First-principles data

At the r2SCAN+rVV10 level, atomic F adsorbed on bare monoclinic ZrO2(001) (at an adsorbate coverage of 0.93 per square nanometre) (remark: the surface is metastable, as it has a lower form; a bond of the surface opens) shows a slab deformation energy of 2.18 eV, an adsorbate-slab interaction energy, excluding deformation energies of -5.92 eV, a nonlocal dispersion contribution to the adsorption energy of -0.10 eV, a change in zero-point energy upon adsorption of 0.05 eV and a highest-frequency harmonic mode of the adsorbate of 509 cm⁻¹. At the r2SCAN+rVV10 level, AlCl3 adsorbed on bare Si(100), with buckled dimers (p(2×2)) (coverage 0.85 per nm², intact) shows a slab deformation energy of 0.58 eV, an adsorbate deformation energy of 1.66 eV, an adsorbate-slab interaction energy, excluding deformation energies of -4.45 eV, a nonlocal dispersion contribution to the adsorption energy of -0.29 eV, a change in zero-point energy upon adsorption of 0.02 eV and a highest-frequency harmonic mode of the adsorbate of 583 cm⁻¹. At the r2SCAN+rVV10 level, TiCl4 on the hydroxylated (111) surface of cubic bixbyite In2O3, 3.4 bridging OH nm⁻² (not dissociated, surface concentration 0.56E14 cm-2) (remark: a bond of the surface opens) shows a slab deformation energy of 4.18 eV, an adsorbate deformation energy of 2.60 eV, an adsorbate-slab interaction energy, excluding deformation energies of -9.56 eV, a nonlocal dispersion contribution to the adsorption energy of -0.55 eV, a change in zero-point energy upon adsorption of 0.03 eV and a highest-frequency harmonic mode of the adsorbate of 917 cm⁻¹. At the r2SCAN+rVV10 level, the SiH3/TiN(100) adsorption system with a bare substrate (not dissociated, surface concentration 0.86E14 cm-2) (remark: the program warned about an electronic state) shows a slab deformation energy of 0.34 eV, an adsorbate deformation energy of 0.33 eV, an adsorbate-slab interaction energy, excluding deformation energies of -2.82 eV, a nonlocal dispersion contribution to the adsorption energy of -0.20 eV, a change in zero-point energy upon adsorption of 0.08 eV and a highest-frequency harmonic mode of the adsorbate of 2097 cm⁻¹.